DFT results

With HSEsol, we obtain for orthorhombic Pd₂AlPb₃ (Fmm2, orthorhombic) a density of states within about 0.2 eV of the Fermi level of 0.333 states/eV per atom.

Calculations on cubic V₃InN (Pm3̄m, cubic) with LDA yield a density of states within about 0.2 eV of the Fermi level of 1.525 states/eV per atom.

With HSE06, we obtain for hexagonal MoRuGe (P6̄m2, hexagonal) a density of states within about 0.2 eV of the Fermi level of 0.235 states/eV per atom and a mean Fermi velocity of 7.196 10⁵ m/s.

Calculations on HfRuSi (P-62m) with PBEsol yield a density of states within about 0.2 eV of the Fermi level of 0.425 states/eV per atom.

Calculations on monoclinic RhRu₄Ni₃ (P2/m, monoclinic) with LDA yield a density of states within about 0.2 eV of the Fermi level of 1.291 states/eV per atom.

With r2SCAN-L, we obtain for monoclinic HfNi₃Si₄ (Pm, monoclinic) (ε_biax = -4.5% in the (010) plane, all other strains zero) a density of states within about 0.2 eV of the Fermi level of 0.390 states/eV per atom, an energy relative to the unstrained cell of 74.20 meV/atom and a mean in-plane stress, positive in tension of -20.95 GPa.

Calculations on trigonal TaNbN₂ (P3̄m1, trigonal) with MS-B86bl yield a density of states within about 0.2 eV of the Fermi level of 0.259 states/eV per atom and a mean Fermi velocity of 4.427 10⁵ m/s.

With vdW-DF-cx, we obtain for rhombohedral In₂Al₃N₃P₂ (R3m, rhombohedral) (with the lattice vectors of Ga₂Al₃N₃P₂) a density of states within about 0.2 eV of the Fermi level of 0.106 states/eV per atom.

Calculations on tetragonal La₄PSe₃ (I4/mmm, tetragonal) with r2SCAN yield a density of states within about 0.2 eV of the Fermi level of 0.489 states/eV per atom.

Calculations on orthorhombic CuIrNi₂Al₄ (Pmm2, orthorhombic) with TPSS yield a density of states within about 0.2 eV of the Fermi level of 0.286 states/eV per atom.

With PBEsol, we obtain for La3RhTe2 (I4/mmm) a density of states within about 0.2 eV of the Fermi level of 0.843 states/eV per atom, a shear modulus (Hill average) of 26.07 GPa, a Young's modulus (Hill average) of 68.01 GPa, an elastic constant C11 of 80.48 GPa, an elastic constant C12 of 58.79 GPa and an elastic constant C13 of 28.14 GPa.

Calculations on cubic ZrAl₆ (Fm3̄m, cubic) with MS2 (remark: doubtful) yield a density of states within about 0.2 eV of the Fermi level of 0.463 states/eV per atom.